DFT results

At the PBEsol level, ScInAl2N4 in C2/m (remark: without LO-TO splitting) shows a highest Γ-point phonon frequency of 652 cm^-1.
According to PBEsol, Sc2MgSiO6 in R-3 (remark: without LO-TO splitting) has a highest Γ-point phonon frequency of 742 cm^-1.
At the PBEsol level, Rb2AgCoCl6 (rubidium silver cobalt chloride) in P-3m1 (remark: without LO-TO splitting) shows a highest Γ-point phonon frequency of 332 cm^-1.
At the HSE06+D3(BJ) level, C4H5N3O5 in P-1 (remark: without LO-TO splitting) shows a highest Γ-point phonon frequency of 3706 cm^-1.
At the MACE-MPA-0 (machine-learned potential) level, Cs2Rb2KCuSb2 in R-3m (remark: without LO-TO splitting) shows a highest Γ-point phonon frequency of 212 cm^-1.
At the PET-OMAD-S (machine-learned potential) level, Y2AlInN4 in Cmmm (remark: without LO-TO splitting) shows a highest Γ-point phonon frequency of 638 cm^-1.
At the vdW-DF-cx level, the Ca-La-Cd compound CaLaCd in I4mm (remark: without LO-TO splitting) shows a highest Γ-point phonon frequency of 154 cm^-1.
According to PBEsol, SrSbAsO6 in P312 (remark: without LO-TO splitting) has a highest Γ-point phonon frequency of 685 cm^-1.
According to PET-MAD-S 1.6 (machine-learned potential), AlB2NSb2 in P3m1 (remark: without LO-TO splitting) has a highest Γ-point phonon frequency of 874 cm^-1.
At the SevenNet-0 (machine-learned potential) level, BaCuMnSe3 (barium copper manganese selenide) in P2_1/m (remark: without LO-TO splitting) shows a highest Γ-point phonon frequency of 185 cm^-1.
At the SevenNet-0 (machine-learned potential) level, the Nb-Cr-Ni compound Nb6Cr5Ni in Immm (remark: without LO-TO splitting) shows a highest Γ-point phonon frequency of 250 cm^-1.
According to PET-OMat-S (machine-learned potential), Cu3NbSe4 (copper niobium selenide) in I-42m (remark: without LO-TO splitting) has a highest Γ-point phonon frequency of 281 cm^-1.
At the PET-OMAD-S (machine-learned potential) level, PbRb2Br2I2 in I4/mmm (remark: without LO-TO splitting) shows a highest Γ-point phonon frequency of 116 cm^-1.
According to PBEsol, Nb3MoAl2C2 (niobium molybdenum aluminum carbide) in P3m1 (remark: without LO-TO splitting) has a highest Γ-point phonon frequency of 658 cm^-1.
According to PBEsol, Ca2ZnGe in Fm-3m (remark: without LO-TO splitting) has a highest Γ-point phonon frequency of 194 cm^-1.
According to PBEsol, CrAs2 (chromium arsenide) in P-6m2 (remark: without LO-TO splitting) has a highest Γ-point phonon frequency of 349 cm^-1.